| compound | symmetry | theory | bulk elastic modulus [GPa] |
|---|---|---|---|
| Cs1 F1 O3 W1 | P1̄ | r2SCAN | 27 |